Computed values

Task: estimate the r²SCAN+rVV10 result for Sr4As3 [Pbam].
Answer: average volume of strontium atoms by Bader partitioning 21.0 Å³ and average volume of arsenic atoms by Bader partitioning 42.8 Å³

Q: What does r²SCAN+U give for Mg30NiMnO32 [P4/mmm]?
A: The average volume of magnesium atoms by Bader partitioning is 4.5 Å³, the average volume of nickel atoms by Bader partitioning is 8.7 Å³, the average volume of manganese atoms by Bader partitioning is 8.9 Å³ and the average volume of oxygen atoms by Bader partitioning is 14.0 Å³.

Task: estimate the r2SCAN result for CaPd2Ga2 [P4/nmm].
Answer: average volume of calcium atoms by Bader partitioning 13.9 Å³, average volume of palladium atoms by Bader partitioning 22.8 Å³ and average volume of gallium atoms by Bader partitioning 16.9 Å³

Task: estimate the r2SCAN result for BaIr2Sn4 [Pnma].
Answer: average volume of barium atoms by Bader partitioning 23.2 Å³, average volume of iridium atoms by Bader partitioning 25.0 Å³ and average volume of tin atoms by Bader partitioning 21.4 Å³

Task: estimate the r²SCAN+U result for Cu3MgNi4O12 [Im-3].
Answer: average volume of copper atoms by Bader partitioning 8.5 Å³, average volume of magnesium atoms by Bader partitioning 5.5 Å³, average volume of nickel atoms by Bader partitioning 6.9 Å³ and average volume of oxygen atoms by Bader partitioning 10.1 Å³

Task: estimate the r²SCAN+rVV10 result for Na2SrAg2Sb2 [R-3m].
Answer: average volume of sodium atoms by Bader partitioning 10.4 Å³, average volume of strontium atoms by Bader partitioning 20.3 Å³, average volume of silver atoms by Bader partitioning 28.6 Å³ and average volume of antimony atoms by Bader partitioning 42.3 Å³

Task: estimate the r²SCAN+rVV10 result for Ca2AuSb [P4/mmm].
Answer: average volume of calcium atoms by Bader partitioning 14.2 Å³, average volume of gold atoms by Bader partitioning 34.7 Å³ and average volume of antimony atoms by Bader partitioning 39.5 Å³

Task: estimate the r2SCAN result for Ba2Pd3InGa4 [P-4m2].
Answer: average volume of barium atoms by Bader partitioning 25.5 Å³, average volume of palladium atoms by Bader partitioning 24.1 Å³, average volume of indium atoms by Bader partitioning 23.4 Å³ and average volume of gallium atoms by Bader partitioning 19.0 Å³

Task: estimate the r²SCAN+U result for Ag3Co2Cl8 [C2/m].
Answer: average volume of silver atoms by Bader partitioning 18.4 Å³, average volume of cobalt atoms by Bader partitioning 13.1 Å³ and average volume of chlorine atoms by Bader partitioning 28.1 Å³

Q: What does r²SCAN+rVV10 give for SrIn3Bi3 [P2_1/m]?
A: The average volume of strontium atoms by Bader partitioning is 21.8 Å³, the average volume of indium atoms by Bader partitioning is 28.1 Å³ and the average volume of bismuth atoms by Bader partitioning is 37.5 Å³.

Q: What does r2SCAN give for Li3Y3PaS8 [R-3m]?
A: The average volume of lithium atoms by Bader partitioning is 4.0 Å³, the average volume of yttrium atoms by Bader partitioning is 14.4 Å³, the average volume of protactinium atoms by Bader partitioning is 19.4 Å³ and the average volume of sulfur atoms by Bader partitioning is 32.4 Å³.

Q: What does r²SCAN+rVV10 give for TlCePdSe3 [P2_1/m]?
A: The average volume of thallium atoms by Bader partitioning is 30.1 Å³, the average volume of cerium atoms by Bader partitioning is 19.6 Å³, the average volume of palladium atoms by Bader partitioning is 18.9 Å³ and the average volume of selenium atoms by Bader partitioning is 31.4 Å³.

Task: estimate the r²SCAN+U result for BaMo(BO3)2 [P-1].
Answer: average volume of barium atoms by Bader partitioning 24.2 Å³, average volume of molybdenum atoms by Bader partitioning 10.6 Å³, average volume of boron atoms by Bader partitioning 1.7 Å³ and average volume of oxygen atoms by Bader partitioning 14.9 Å³

Task: estimate the r²SCAN+rVV10 result for C13H9FO3 [P-1].
Answer: average volume of carbon atoms by Bader partitioning 10.1 Å³, average volume of hydrogen atoms by Bader partitioning 5.6 Å³, average volume of oxygen atoms by Bader partitioning 16.4 Å³ and average volume of fluorine atoms by Bader partitioning 16.5 Å³

Task: estimate the r2SCAN result for In5Ga2Sn4 [P2/m].
Answer: average volume of indium atoms by Bader partitioning 26.1 Å³, average volume of gallium atoms by Bader partitioning 20.3 Å³ and average volume of tin atoms by Bader partitioning 27.3 Å³

Q: What does r2SCAN give for NiSi2 [Cmce]?
A: The average volume of nickel atoms by Bader partitioning is 12.3 Å³ and the average volume of silicon atoms by Bader partitioning is 12.8 Å³.

Task: estimate the r2SCAN result for CuMn2Se2S2 [F-43m].
Answer: average volume of copper atoms by Bader partitioning 14.3 Å³, average volume of manganese atoms by Bader partitioning 10.2 Å³, average volume of selenium atoms by Bader partitioning 25.2 Å³ and average volume of sulfur atoms by Bader partitioning 23.4 Å³

Task: estimate the r²SCAN+rVV10 result for SrHfTe3 [Pnma].
Answer: average volume of strontium atoms by Bader partitioning 20.6 Å³, average volume of hafnium atoms by Bader partitioning 15.0 Å³ and average volume of tellurium atoms by Bader partitioning 40.9 Å³

Q: What does r2SCAN give for Co6GeB2 [Immm]?
A: The average volume of cobalt atoms by Bader partitioning is 10.1 Å³, the average volume of germanium atoms by Bader partitioning is 11.9 Å³ and the average volume of boron atoms by Bader partitioning is 7.1 Å³.

Task: estimate the r2SCAN result for Sr7Pd4O15 [Pc].
Answer: average volume of strontium atoms by Bader partitioning 16.8 Å³, average volume of palladium atoms by Bader partitioning 10.8 Å³ and average volume of oxygen atoms by Bader partitioning 13.7 Å³

Task: estimate the r2SCAN result for Ni2Pt5Cu2 [C2/m].
Answer: average volume of nickel atoms by Bader partitioning 10.1 Å³, average volume of platinum atoms by Bader partitioning 16.3 Å³ and average volume of copper atoms by Bader partitioning 10.3 Å³

Task: estimate the r²SCAN+rVV10 result for Sr5Zn2Bi5 [C2/m].
Answer: average volume of strontium atoms by Bader partitioning 21.8 Å³, average volume of zinc atoms by Bader partitioning 22.9 Å³ and average volume of bismuth atoms by Bader partitioning 47.8 Å³

Q: What does r²SCAN+rVV10 give for K2CmCl5 [Pnma]?
A: The average volume of potassium atoms by Bader partitioning is 20.0 Å³, the mean Bader volume per curium atom is 18.9 Å³ and the average volume of chlorine atoms by Bader partitioning is 30.7 Å³.

Q: What does r²SCAN+rVV10 give for Ni(IO3)2·2H2O [Pbca]?
A: The average volume of nickel atoms by Bader partitioning is 8.5 Å³, the average volume of hydrogen atoms by Bader partitioning is 1.7 Å³, the average volume of iodine atoms by Bader partitioning is 17.1 Å³ and the average volume of oxygen atoms by Bader partitioning is 15.8 Å³.